DFT results

intermetallic LaYNi4Sn2 [#187]
functional: DFT (PBEsol)
volume: 18.1 Å³ per atom